Computed values

harmonic transition-state theory on optB88-vdW//rev-vdW-DF2 gives the reaction Al(C2H5)2(EtCp)* → Al(C2H5)2* + (EtCp)* on Al-terminated Ni2Al3(10-11) (remark: the same calculation in rev-vdW-DF2 missed its lab check on barriers; an adsorbate's ring lies on the surface, and has nearly left its metal) a log10 k$_{fwd}$ (s⁻¹) at 200 °C of 12.8, a log10 k$_{fwd}$ (s⁻¹) at 300 °C of 12.8 and a log10 k$_{fwd}$ (s⁻¹) at 400 °C of 12.8.

harmonic transition-state theory on RPBE//rev-vdW-DF2 gives the reaction H2* → 2 H* on Ni/Si-terminated NiSi(111) precovered with 1.9 (EtCp) per nm² (supercell area of 1.54 nm²) a log10 k$_{fwd}$ (s⁻¹) at 200 °C of 8.2, a log10 k$_{fwd}$ (s⁻¹) at 300 °C of 8.6, a log10 k$_{fwd}$ (s⁻¹) at 400 °C of 8.8 and a log10 of the site-normalized backward rate constant in s⁻¹ at unit coverages, 300 °C of 1.3.

harmonic transition-state theory on r2SCAN+rVV10//rev-vdW-DF2 gives the formation of RuCl3* and CH3CH(CH2)CH3* from Ru(CH3CH(CH2)CH3)Cl3* on RuAl(110) terminated by both Al and Ru atoms (remark: the same calculation in rev-vdW-DF2 missed its lab check on barriers; the slab's lower magnetic state isn't used) a log10 k$_{fwd}$ (s⁻¹) at 200 °C of 5.0, a log10 k$_{fwd}$ (s⁻¹) at 300 °C of 6.6, a log10 k$_{fwd}$ (s⁻¹) at 400 °C of 7.7 and a log10 of the site-normalized backward rate constant in s⁻¹ at unit coverages, 300 °C of 8.5.

harmonic transition-state theory on r2SCAN+rVV10//rev-vdW-DF2 gives the reaction Mo((CH3)3CN)2(N(CH3)2)2* → Mo(CH3C(CH2)(CH3)N)((CH3)3CN)(N(CH3)2)2* + H* on Si-terminated tetragonal MoSi2(112) precovered with 4.8 CH3 per nm² (supercell area of 1.65 nm²) (remark: the same calculation in rev-vdW-DF2 missed its lab check on clean surfaces' barriers; the surface itself rearranges; the layer rearranges into a higher form than its reference, and a lower one may exist; may be too fast, as any rise to the separated fragments isn't counted) a log10 k$_{fwd}$ (s⁻¹) at 200 °C of -13.4, a log10 k$_{fwd}$ (s⁻¹) at 300 °C of -9.8, a log10 k$_{fwd}$ (s⁻¹) at 400 °C of -7.3 and a log10 of the probability of reaction per impinging gas molecule at 300 °C, provided the layer does not block it of -23.3.

harmonic transition-state theory on optB88-vdW//rev-vdW-DF2 predicts that the reaction Ta(CH3)3Cl2* → Ta(CH3)2Cl2* + CH3* on Si-terminated TaSi2(10-12) precovered with 17.7 Ta per nm² (1.53 nm² cell) (remark: the same calculation in rev-vdW-DF2 missed its lab check on clean surfaces' barriers; the surface itself rearranges; it may split as it lands; the layer has a lower arrangement that the search missed; the saddle is mainly another motion than the bond's breaking; may be too fast, as any rise to the separated fragments isn't counted) has a log10 k$_{fwd}$ (s⁻¹) at 200 °C of 8.9, a log10 k$_{fwd}$ (s⁻¹) at 300 °C of 9.7 and a log10 k$_{fwd}$ (s⁻¹) at 400 °C of 10.3.

harmonic transition-state theory on optB88-vdW//rev-vdW-DF2 predicts that the reaction CH3CH2I* → C2H5* + I* on Mo(110) precovered with 2.3 acac per nm² (1.75 nm² cell, acac: acetylacetonate) (remark: the same calculation in rev-vdW-DF2 missed its lab check on clean surfaces' barriers; the layer has a lower arrangement that the search missed) has a log10 k$_{fwd}$ (s⁻¹) at 200 °C of 6.0, a log10 k$_{fwd}$ (s⁻¹) at 300 °C of 7.2 and a log10 k$_{fwd}$ (s⁻¹) at 400 °C of 8.1.

harmonic transition-state theory on RPBE//rev-vdW-DF2 predicts that dissociation of adsorbed Ir(acac)(CO)$_{2}$ into adsorbed Ir(acac)(CO) and CO on Ir(111) holding 7.4 O adatoms per nm² (1.61 nm² cell, acac: acetylacetonate) (remark: may be too fast, as any rise to the separated fragments isn't counted; the reactant is unbound in this method, so this means little) has a log10 k$_{fwd}$ (s⁻¹) at 200 °C of 8.4, a log10 k$_{fwd}$ (s⁻¹) at 300 °C of 9.1 and a log10 k$_{fwd}$ (s⁻¹) at 400 °C of 9.7.

harmonic transition-state theory on rev-vdW-DF2 predicts that *CH$_{3}$CHNCH$_{3}$ → *CH$_{3}$CNCH$_{3}$ + *H on NiAl(100) (Al-terminated) (remark: this method missed its lab check on barriers) has a log10 k$_{fwd}$ (s⁻¹) at 200 °C of 9.2, a log10 k$_{fwd}$ (s⁻¹) at 300 °C of 9.9, a log10 k$_{fwd}$ (s⁻¹) at 400 °C of 10.5, a log10 of the site-normalized backward rate constant in s⁻¹ at unit coverages, 300 °C of 7.2 and a common logarithm of the reaction probability per molecule striking the surface from the gas at 300 °C of 0.0.

harmonic transition-state theory on rev-vdW-DF2 predicts that the reaction Co(acac)3* → Co(CH3C(O)CHC(CH2)O)(acac)2* + H* on Si-terminated CoSi2(111) precovered with 2.0 N(CH3)2 per nm² (1.49 nm² cell, acac: acetylacetonate) (remark: this method missed its lab check on clean surfaces' barriers; may be too fast, as any rise to the separated fragments isn't counted) has a log10 k$_{fwd}$ (s⁻¹) at 200 °C of -1.5, a log10 k$_{fwd}$ (s⁻¹) at 300 °C of 0.7, a log10 k$_{fwd}$ (s⁻¹) at 400 °C of 2.2 and a log10 of the probability of reaction per impinging gas molecule at 300 °C, provided the layer does not block it of -10.9.

harmonic transition-state theory on RPBE//rev-vdW-DF2 predicts that the decomposition of *CCHCHC to *CHCHC and *C on O-modified Ru(0001) (O adatom coverage 9.8 nm⁻²) (supercell area of 1.02 nm²) (remark: the barrier may be too high, as the path starts above the reactants' lowest state) has a log10 k$_{fwd}$ (s⁻¹) at 200 °C of -14.4, a log10 k$_{fwd}$ (s⁻¹) at 300 °C of -9.7, a log10 k$_{fwd}$ (s⁻¹) at 400 °C of -6.3 and a log10 of the site-normalized backward rate constant in s⁻¹ at unit coverages, 300 °C of 4.1.

harmonic transition-state theory on rev-vdW-DF2 gives the reaction SiH$_{2}$I$_{2}$* → SiH$_{2}$I* + I* on Ni-terminated δ-Ni$_{2}$Si(100) (axes b < a < c) precovered with 13.4 Si per nm² (supercell area of 1.05 nm²) (remark: this method missed its lab check on clean surfaces' barriers; the surface itself rearranges; the saddle is mainly another motion than the bond's breaking) a log10 k$_{fwd}$ (s⁻¹) at 200 °C of 10.0, a log10 k$_{fwd}$ (s⁻¹) at 300 °C of 10.3, a log10 k$_{fwd}$ (s⁻¹) at 400 °C of 10.6, a log10 of the site-normalized backward rate constant in s⁻¹ at unit coverages, 300 °C of -3.5 and a common logarithm of the reaction probability per molecule striking the surface from the gas at 300 °C of -1.3.

harmonic transition-state theory on rev-vdW-DF2 gives the surface reaction CH$_{3}$C(CH$_{3}$)O(ads) + O(ads) → CH$_{3}$C(CH$_{2}$)O(ads) + OH(ads) on W(110) (remark: this method missed its lab check on barriers) a log10(k$_{f}$/s⁻¹) at 200 °C, per site at unit coverages of -0.4, a log10(k$_{f}$/s⁻¹) at 300 °C, per site at unit coverages of 1.9, a log10(k$_{f}$/s⁻¹) at 400 °C, per site at unit coverages of 3.4 and a log10 of the site-normalized backward rate constant in s⁻¹ at unit coverages, 300 °C of 6.9.

harmonic transition-state theory on r2SCAN+rVV10//rev-vdW-DF2 gives Rh(cyclo[C(CHCH$_{3}$)CHCHCHCH])(chd)* dissociation on Rh(111) (forming Rh(chd)* + cyclo[C(CHCH$_{3}$)CHCHCHCH]*) (chd: 1,3-cyclohexadiene) (remark: the same calculation in rev-vdW-DF2 missed its lab check on barriers; an adsorbate's ring lies on the surface, and has nearly left its metal; the slab's lower magnetic state isn't used) a log10 k$_{fwd}$ (s⁻¹) at 200 °C of 6.9, a log10 k$_{fwd}$ (s⁻¹) at 300 °C of 8.1 and a log10 k$_{fwd}$ (s⁻¹) at 400 °C of 8.9.

harmonic transition-state theory on RPBE//rev-vdW-DF2 gives the surface reaction Ti(CH$_{3}$)Cl$_{3}$(ads) + SiI$_{3}$(ads) → Ti(CH$_{3}$)Cl$_{2}$(ads) + SiClI$_{3}$(ads) on Si/Ti-terminated Ti$_{5}$Si$_{3}$(0001) (remark: the program warned about an electronic state; only an estimate, as no saddle converged) a log10(k$_{f}$/s⁻¹) at 200 °C, per site at unit coverages of -8.2, a log10(k$_{f}$/s⁻¹) at 300 °C, per site at unit coverages of -4.5 and a log10(k$_{f}$/s⁻¹) at 400 °C, per site at unit coverages of -2.0.

harmonic transition-state theory on RPBE//rev-vdW-DF2 predicts that the reaction AlH(iPr-amd)* → AlH* + iPr-amd* on Al/Cu-terminated θ-CuAl2(101) (iPr-amd: N,N'-diisopropylacetamidinate) has a log10 k$_{fwd}$ (s⁻¹) at 200 °C of -3.9, a log10 k$_{fwd}$ (s⁻¹) at 300 °C of -1.2, a log10 k$_{fwd}$ (s⁻¹) at 400 °C of 0.7 and a log10 of the site-normalized backward rate constant in s⁻¹ at unit coverages, 300 °C of 6.9.

harmonic transition-state theory on r2SCAN+rVV10//rev-vdW-DF2 predicts that the elementary reaction cyclo[CH$_{2}$CH$_{2}$CH$_{2}$CHCH]_ads → cyclo[CH$_{2}$CH$_{2}$CHCHCH]_ads + H_ads over Al-terminated D023-type ZrAl$_{3}$(110) (remark: the same calculation in rev-vdW-DF2 missed its lab check on barriers) has a log10 k$_{fwd}$ (s⁻¹) at 200 °C of 3.1, a log10 k$_{fwd}$ (s⁻¹) at 300 °C of 4.8, a log10 k$_{fwd}$ (s⁻¹) at 400 °C of 6.0, a log10 of the site-normalized backward rate constant in s⁻¹ at unit coverages, 300 °C of 4.1 and a common logarithm of the reaction probability per molecule striking the surface from the gas at 300 °C of -4.4.